[DFT (r2SCAN)] amorphous InGaZnO4 of low density (5.24 g/cm³), O atom (bonded to 2 In and 1 Ga; 3.81 Å from the defect) at an O vacancy holding one H (charge +1; as H on metal; the missing O was bonded to 1 In, 1 Ga and 1 Zn; nearest metals In at 2.1 Å, Zn at 2.4 Å, Ga at 3.3 Å, In at 3.5 Å and Zn at 3.7 Å) (remark: such values missed their lab check; a learned potential made the glass; includes a lasting rearrangement of the glass): ¹⁷O C_Q = 4.45 MHz, quadrupolar asymmetry parameter ηQ = 0.87